DFT results

At the r2SCAN+rVV10 level, the etch step (*N)2(*NH)Si(NH2) + HF(g) + HF(g) → (*N)2(*NH)SiF + HF(g) + NH3(g) (HF replacing NH2, with a second HF as the proton's relay) on amorphous Si3N4 with 4.3 NH2 and 4.3 NH per nm² (at the Si that starts bonded to N at 1.71, N at 1.71, N at 1.81 and N at 1.85 Å, whose 1.71 Å bond breaks, 1.16 nm² cell) (remark: its edge-sharing tetrahedra may be unusually reactive; one patch of a glass that a learned potential made; one site of one small amorphous model; the surface is metastable, as it has a lower form) shows a ZPVE term in ΔEr (sep. reactants → sep. products) of 0.03 eV.
According to r2SCAN+rVV10, the etch step (*O)SiF3 + HF(g) + HF(g) → *OH + HF(g) + SiF4(g) (HF breaking the last Si-O back bond, with a second HF as the proton's relay; once the site has reacted with 2 HF; the site also has a dative bond to *NH2) on amorphous Si2N2O with 1.7 × 10¹⁴ NH2/cm², 3.4 × 10¹⁴ OH/cm² and 3.4 × 10¹⁴ NH/cm² (at the Si coordinated before reaction to three F (1.64, 1.64, 1.67 Å), one N (1.75 Å) and one O (1.77 Å), the 1.77 Å bond breaking, 1.18 nm² cell) (remark: its edge-sharing tetrahedra may be unusually reactive; one patch of a glass that a learned potential made; one site of one small amorphous model; the reference surface relaxed to a lower form; the surface is metastable, as it has a lower form) has a ZPVE term in ΔEr (sep. reactants → sep. products) of 0.03 eV.
According to r2SCAN+rVV10, the reaction La-O + HBr → La-Br + H-O of one molecule with one La-O bond in amorphous La2O3 (at one 2.46 Å bond picked as typical, with the attacked La bonded to 7 O, and the leaving O to 4 La at angles of 104°, 106° and 135° to the bond) (remark: a learned potential made the glass; other bonds change too; the molecule falls apart with no barrier; the attacked bond doesn't fully break; includes a lasting rearrangement of the glass) has a change in zero-point energy on reaction (from the free molecule and the empty glass) of 0.15 eV.
According to r2SCAN+rVV10, the reaction H* + Br* → HBr(g) (recombinative desorption) at the two atoms of one dimer (Ge-H and Sn-Br) on otherwise H-covered Ge(001)-2×1 (2.56 nm² cell) has a ΔE_ZPE of the reaction, with the products at infinite separation of -0.06 eV.
At the r2SCAN+rVV10 level, the etch step (*Ge)2(*GeH)Ge• + Br2(g) → (*Ge)2(*GeH)GeBr + Br(g) (the dangling bond taking Br from Br2) on Ge(100)-(2×1), with one H on each dimer atom (1.28 nm² cell) (remark: other bonds change too; without the halogen atom's spin-orbit coupling) shows a ZPVE term in ΔEr (sep. reactants → sep. products) of 0.00 eV.
According to r2SCAN+rVV10, the etch step (*Si)2(*SiH)Si• + Br2(g) → (*Si)2(*SiH)SiBr + Br(g) (the dangling bond taking Br from Br2) on H-terminated Si(100)-(2×1) (one H per dimer atom) (1.18 nm² surface cell) (remark: without the halogen atom's spin-orbit coupling) has a ZPVE term in ΔEr (sep. reactants → sep. products) of 0.01 eV.